Within PBE, tetragonal Al2PBr (P4/mmm) is found to have an E_form of 0.16 eV atom⁻¹.
tetragonal CsKNb2O6 (P4/mmm) was studied in PBEsol, where its E_form equals -2.52 eV atom⁻¹.
Within PBE, tetragonal YAu2P2 (I4/mmm) is found to have an E_form of -0.43 eV atom⁻¹.
monoclinic RuCoIr2Si8 (P2/m) was studied in LAK, where its E_form equals -0.30 eV atom⁻¹.
Within SevenNet-0 (machine-learned potential), RuCo2Cu (C2/m) (remark: not the ground state) is found to have an E_form of 0.18 eV atom⁻¹.
trigonal GeTaCSn (P3m1) was studied in rev-vdW-DF2, where its E_form equals 0.59 eV atom⁻¹.
tetragonal Ba3Ti2SnO9 (P4/mmm) was studied in SevenNet-l3i5 (machine-learned potential), where its E_form equals -2.78 eV atom⁻¹.
LaBi2ScO6 (R3) was studied in PBE, where its E_form equals -2.31 eV atom⁻¹.
Within LDA, rhombohedral ordered ZnS0.5Se0.5 (R3m) (remark: doubtful: it includes the strain energy of another functional's geometry) is found to have an E_form of -0.77 eV atom⁻¹.
Within PBE+U, monoclinic MoCr2BiO8 (C2/m) is found to have an E_form of -1.93 eV atom⁻¹.
Within vdW-DF2, orthorhombic ditantalum pentoxide (Cmmm) is found to have an E_form of -3.21 eV atom⁻¹. When Ta2O5 (phase not stated) is measured, the formation enthalpy is -2048 kJ/mol (298 K).
TaSbS5 (I4mm) was studied in WC, where its E_form equals -0.21 eV atom⁻¹.
Within PBE, orthorhombic ordered SnS0.75Se0.25 (Cmmm) is found to have an E_form of -0.41 eV atom⁻¹.
Within PET-MAD-S 1.6 (machine-learned potential), Nb2SSe3 (P3m1) (remark: doubtful: it includes the strain energy of another functional's geometry) is found to have an E_form of -1.02 eV atom⁻¹.
Within PBE, rhombohedral AgCrSeTe (R3m) (remark: doubtful: it includes the strain energy of another functional's geometry) is found to have an E_form of -0.22 eV atom⁻¹.
Within PBE, HgZnTe2 (P3m1) is found to have an E_form of -0.30 eV atom⁻¹.
tetragonal ordered Mg0.6Zn0.4O (I4/mmm) was studied in SevenNet-l3i5 (machine-learned potential), where its E_form equals -2.14 eV atom⁻¹.
hexagonal Ca3ZnO4 (P-6m2) was studied in rSCAN (remark: doubtful: it includes the strain energy of another functional's geometry), where its E_form equals -2.64 eV atom⁻¹.
Within PBE, ScInAlN3 (P3m1) is found to have an E_form of -0.83 eV atom⁻¹.
hexagonal MoSTe (P6_3mc) was studied in LDA, where its E_form equals -0.64 eV atom⁻¹.
Within r²SCAN, orthorhombic Hf3VCN3 (Amm2) (FM state) (remark: doubtful: it includes the strain energy of another functional's geometry) is found to have an E_form of -1.65 eV atom⁻¹.
CaNb2O6 (R3) was studied in PBEsol, where its E_form equals -2.87 eV atom⁻¹. When CaNb2O6 (Pbcn) is measured, the formation enthalpy is -2675.2 kJ/mol (298 K).
Ca2TiSnO6 (P4/mmm) was studied in LAK (remark: doubtful: it includes the strain energy of another functional's geometry), where its E_form equals -2.89 eV atom⁻¹.
Within MACE-MPA-0 (machine-learned potential), InScPI (P4mm) (remark: doubtful: it includes the strain energy of another functional's geometry) is found to have an E_form of -0.59 eV atom⁻¹.
Within PBEsol, cubic W2MnSi (Fm-3m) (remark: not the ground state) is found to have an E_form of 0.05 eV atom⁻¹.
Within LDA, tetragonal Ba6PtSnO2 (P4/mmm) is found to have an E_form of -1.41 eV atom⁻¹.
trigonal ordered Ga0.625Al0.375Se (P3m1) was studied in PBE+D3(BJ), where its E_form equals -0.60 eV atom⁻¹.
trigonal Pb3C2Ge (P3m1) was studied in PET-OMat-S (machine-learned potential), where its E_form equals 1.11 eV atom⁻¹.
Within LDA, tetragonal Co2Cu (I4/mcm) (remark: doubtful: it includes the strain energy of another functional's geometry) is found to have an E_form of 0.45 eV atom⁻¹.
Within r²SCAN, monoclinic TaVO5 (P2/m) is found to have an E_form of -2.69 eV atom⁻¹.
Within PBEsol, 2H-Si0.5Ge0.5 is found to have an E_form of 0.03 eV atom⁻¹.
tetragonal Ti3Ta2Ru4Cu (P4mm) was studied in PBE, where its E_form equals -0.48 eV atom⁻¹.